1. D022 TaAl3 [I4/mmm]: HSE calculated Eg 0.0 eV [lab value: band gap 0 eV (metallic, no gap)]
2. Al4GaSb3Se3 [Pmm2, orthorhombic]: HSE calculated Eg 1.3 eV
3. BaMn2PAs [I4mm, tetragonal], (100) face, 3.8 Å film: HSE calculated Eg 0.0 eV
4. SrZn, (001)-cut slab, about 12 Å thick, with Cd for the outermost Zn: HSE calculated Eg 0.0 eV